Computed values

| crystal | space group | functional | result |
|---|---|---|---|
| chalcopyrite BeGeP2 | - | the study of doping limits (r2SCAN, against HSE06's band edges) | EC − EF at the n-type doping limit -0.20 eV; p-type doping limit above the VBM -0.16 eV; min(n-type doping limit below CBM, p-type doping limit above VBM) -0.20 eV |
| GeS | Pnma | the study of doping limits (r2SCAN+rVV10, against HSE06's band edges) | EC − EF at the n-type doping limit 0.51 eV |
| CuPS | #33 | the study of doping limits (r2SCAN, against HSE06's band edges) | EC − EF at the n-type doping limit 0.56 eV; p-type doping limit above the VBM -0.97 eV |
| Tl3In5S8 | #9 | the study of doping limits (r2SCAN, against HSE06's band edges) | EC − EF at the n-type doping limit 0.74 eV |
| W3SeS5 | Cm | the study of doping limits (r2SCAN+rVV10, against HSE06's band edges) | EC − EF at the n-type doping limit -0.94 eV; p-type doping limit above the VBM -1.38 eV |
| Zn6PtO8 | C2/m | the study of doping limits (r2SCAN, against HSE06's band edges) | EC − EF at the n-type doping limit 0.31 eV; p-type doping limit above the VBM 0.47 eV; min(n-type doping limit below CBM, p-type doping limit above VBM) 0.31 eV |
| AgSc3S4Cl2 | #1 | the study of doping limits (r2SCAN, against HSE06's band edges) | EC − EF at the n-type doping limit 1.16 eV |
| Sn3GeO8 | #71 | the study of doping limits (r2SCAN, against HSE06's band edges) | EC − EF at the n-type doping limit -2.13 eV |
| Na2Li4SbAs | I41/amd | the study of doping limits (r2SCAN, against HSE06's band edges) | EC − EF at the n-type doping limit 0.49 eV |
| germanium oxide (GeO2) | #60 | the study of doping limits (r2SCAN, against HSE06's band edges) | EC − EF at the n-type doping limit -1.18 eV; p-type doping limit above the VBM 1.07 eV |
| CsTlGa2S4 | #15 | the study of doping limits (r2SCAN, against HSE06's band edges) | EC − EF at the n-type doping limit 0.93 eV |
| skippenite (Bi2TeSe2) | - | the study of doping limits (r2SCAN+rVV10, against HSE06's band edges) | EC − EF at the n-type doping limit 0.12 eV; p-type doping limit above the VBM 0.16 eV; max(n-type doping limit below CBM, p-type doping limit above VBM) 0.16 eV |